DFT results

a free-standing HfO2 slab (parent phase: polar orthorhombic Pca21, orientation: (111), cation layers: 8) (polar axis [001], no adsorbates) was studied in PBEsol in Quantum ESPRESSO on r2SCAN+rVV10 geometries (remark: not checked against measurements; includes the effect of the field from its faces' net charge), where its slab energy in excess of the bulk crystal divided by the total area of both surfaces equals 1.528 J/m2.
Within r2SCAN+rVV10, a free-standing (001) film of 8 cation layers cut from polar orthorhombic (Pca21) Hf0.5Zr0.5O2 (polar axis c, Hf and Zr in alternate planes, bare, faces named by its polarization as cut) (remark: not checked against measurements; the film left that phase as it relaxed, and what it became depends on the search) is found to have a slab energy in excess of the bulk crystal divided by the total area of both surfaces of 2.023 J/m2, an excess energy over the monoclinic bulk crystal (space group P21/c) of 456.7 meV per cation and a vacuum level (VL) offset of the +P face with respect to the −P face of -0.16 eV.